Computed values

amorphous InGaZnO4 quenched at 270 K/ps, In atom (neighbours O at 2.03, 2.07, 2.15, 2.22 and 2.27 Å; nearest metal Ga at 3.01 Å; 2.2 Å from the defect) at an O vacancy (charge +2; the missing O was bonded to 1 In, 1 Ga and 1 Zn; nearest metals Zn at 1.9 Å, In at 2.2 Å, Zn at 2.5 Å, Ga at 3.1 Å and Zn at 3.4 Å) by LAK ΔSCF on r2SCAN geometries (remark: not checked against measurements; a learned potential made the glass; includes a lasting rearrangement of the glass; without the cell's charged background, about 0.2 eV higher per unit of positive charge) => core-level In 3d binding-energy shift (relative to its element's mean in the defect-free film) 0.13 eV
a-In-Ga-O (cation ratio In:Ga = 1:2), In atom (with a share of the trapped electrons; neighbours O at 2.17 and 2.18 Å; nearest metal In at 3.08 Å; 2.49 Å from the defect) at an O vacancy holding one H (charge -1; as H on metal; the missing O was bonded to 2 In and 1 Ga; nearest metals Ga at 1.6 Å, In at 2.4 Å, In at 2.5 Å, Ga at 3.2 Å and Ga at 3.4 Å) by HSE06 ΔSCF on r2SCAN geometries (remark: not checked against measurements; a learned potential made the glass; metals trap two of the electrons, and in HSE06 such forms are almost never as stable as charge +1; includes a lasting rearrangement of the glass; without the cell's charged background, about 0.2 eV higher per unit of positive charge) => core-level In 3d binding-energy shift (relative to its element's mean in the defect-free film) -0.36 eV
amorphous In-Ga-Zn-O (In:Ga:Zn = 3:1:1), In atom (with a share of the trapped electrons; neighbours O at 2.10, 2.12 and 2.21 Å; nearest metal Ga at 2.85 Å; 1.4 Å from the defect) at an O vacancy (charge 0; the missing O was bonded to 1 In and 2 Ga; nearest metals In at 1.4 Å, Ga at 1.8 Å, Ga at 2.3 Å, In at 3.5 Å and In at 3.5 Å) by r2SCAN ΔSCF (remark: not checked against measurements; a learned potential made the glass; it may ionize in a larger cell) => core-level In 3d binding-energy shift (relative to its element's mean in the defect-free film) -0.66 eV
amorphous In-Ga-Zn-O (In:Ga:Zn = 5:1:6), In atom (with a share of the trapped electrons; neighbours O at 2.05, 2.18 and 2.21 Å; nearest metal In at 2.90 Å; 2.69 Å from the defect) at an O vacancy holding one H (charge -1; as H on metal; the missing O was bonded to 1 In and 2 Zn; nearest metals Zn at 1.9 Å, Zn at 2.0 Å, In at 2.4 Å, In at 2.7 Å and Zn at 2.8 Å) by r2SCAN ΔSCF (remark: not checked against measurements; a learned potential made the glass; metals trap two of the electrons, and in HSE06 such forms are almost never as stable as charge +1; without the cell's charged background, about 0.2 eV higher per unit of positive charge) => core-level In 3d binding-energy shift (relative to its element's mean in the defect-free film) 0.20 eV
a-In-Zn-O (cation ratio In:Zn = 2:1), In atom (with a share of the trapped electrons; neighbours O at 2.13, 2.15, 2.25 and 2.25 Å; nearest metal In at 2.81 Å; 1.94 Å from the defect) at an O vacancy holding one H (charge -1; as H on metal; the missing O was bonded to 3 In and 1 Zn; nearest metals In at 1.9 Å, In at 2.1 Å, In at 2.6 Å, Zn at 2.7 Å and In at 2.9 Å) by LAK ΔSCF on r2SCAN geometries (remark: not checked against measurements; a learned potential made the glass; it may ionize in a larger cell; metals trap two of the electrons, and in HSE06 such forms are almost never as stable as charge +1; without the cell's charged background, about 0.2 eV higher per unit of positive charge) => core-level In 3d binding-energy shift (relative to its element's mean in the defect-free film) -0.23 eV
a-In-Zn-O (cation ratio In:Zn = 5:1), In atom (with a share of the trapped electrons; neighbours O at 2.13, 2.15, 2.34 and 2.54 Å; nearest metal In at 2.93 Å; 1.7 Å from the defect) at an O vacancy holding one H (charge -1; as H on metal; the missing O was bonded to 3 In; nearest metals In at 1.7 Å, In at 1.9 Å, In at 2.3 Å, Zn at 3.0 Å and In at 3.8 Å) by r2SCAN ΔSCF (remark: not checked against measurements; a learned potential made the glass; it may ionize in a larger cell; metals trap two of the electrons, and in HSE06 such forms are almost never as stable as charge +1; without the cell's charged background, about 0.2 eV higher per unit of positive charge) => core-level In 3d binding-energy shift (relative to its element's mean in the defect-free film) -0.50 eV
amorphous In-Ga-Zn-O (In:Ga:Zn = 4:1:1), In atom (neighbours O at 2.07, 2.08, 2.13, 2.14 and 2.25 Å; nearest metal Ga at 3.16 Å), defect-free, quenched sample 6 by LAK ΔSCF on r2SCAN geometries (remark: not checked against measurements; a learned potential made the glass) => core-level In 3d binding-energy shift (relative to its element's mean in the defect-free film) 0.07 eV
amorphous In-Ga-Zn-O (In:Ga:Zn = 2:1:1), In atom (with a share of the trapped electrons; neighbours O at 2.12, 2.14, 2.16 and 2.45 Å; nearest metal Zn at 2.75 Å; 3.15 Å from the defect) at interstitial H (charge -1; as a hydroxyl; nearest metals Zn at 2.4 Å, Zn at 2.4 Å, Ga at 2.8 Å, In at 2.9 Å and Ga at 3.0 Å) by r2SCAN ΔSCF (remark: not checked against measurements; a learned potential made the glass; it may ionize in a larger cell; metals trap two of the electrons, and in HSE06 such forms are almost never as stable as charge +1; without the cell's charged background, about 0.2 eV higher per unit of positive charge) => core-level In 3d binding-energy shift (relative to its element's mean in the defect-free film) -0.30 eV
amorphous In-Ga-Zn-O (In:Ga:Zn = 3:1:2), metal with a share of the trapped electrons at an O vacancy (charge 0) by LAK ΔSCF on r2SCAN geometries (remark: not checked against measurements; a learned potential made the glass; some sites may ionize in a larger cell; some sites include a lasting rearrangement of the glass) => core-level In 3d binding-energy shift (relative to its element's mean in the defect-free film, mean over 31 sites where that is In) -0.35 eV, core-level In 3d binding-energy shift (relative to its element's mean in the defect-free film, lowest of 31 sites where that is In) -0.81 eV, core-level In 3d binding-energy shift (relative to its element's mean in the defect-free film, highest of 31 sites where that is In) 0.05 eV, scatter (1σ) of the core-level In 3d binding-energy shift (over 31 sites where that is In) 0.22 eV, core-level In 3d binding-energy shift (relative to its element's mean in the defect-free film, mean over the 6 sites where it's bonded to 3 O) -0.39 eV, core-level In 3d binding-energy shift (relative to its element's mean in the defect-free film, mean over the 14 sites where it's bonded to 4 O) -0.37 eV
a-In-Ga-O (cation ratio In:Ga = 3:1), In atom (with a share of the trapped electrons; neighbours O at 2.12, 2.26, 2.41, 2.46 and 2.53 Å; nearest metal Ga at 3.24 Å; 1.85 Å from the defect) at an O vacancy (charge 0; the missing O was bonded to 2 In and 1 Ga; nearest metals In at 1.9 Å, In at 2.1 Å, Ga at 2.1 Å, In at 3.4 Å and In at 3.5 Å) by LAK ΔSCF on r2SCAN geometries (remark: not checked against measurements; a learned potential made the glass; it may ionize in a larger cell) => core-level In 3d binding-energy shift (relative to its element's mean in the defect-free film) -0.41 eV
amorphous In-Ga-Zn oxide (In:Ga:Zn = 1:4:1), In atom (neighbours O at 2.10, 2.12, 2.13, 2.15, 2.18 and 2.47 Å; nearest metal Ga at 3.04 Å), defect-free, quenched sample 8 by HSE06 ΔSCF on r2SCAN geometries (remark: not checked against measurements; a learned potential made the glass) => core-level In 3d binding-energy shift (relative to its element's mean in the defect-free film) -0.24 eV
amorphous In-Ga oxide (In:Ga = 1:1), In atom (neighbours O at 2.08, 2.12, 2.16, 2.19 and 2.23 Å; nearest metal In at 3.23 Å; 3.54 Å from the defect) at an O vacancy (charge +2; the missing O was bonded to 3 In and 1 Ga; nearest metals In at 2.0 Å, In at 2.1 Å, Ga at 2.3 Å, In at 2.5 Å and Ga at 3.3 Å) by HSE06 ΔSCF on r2SCAN geometries (remark: not checked against measurements; a learned potential made the glass; without the cell's charged background, about 0.2 eV higher per unit of positive charge) => core-level In 3d binding-energy shift (relative to its element's mean in the defect-free film) 0.60 eV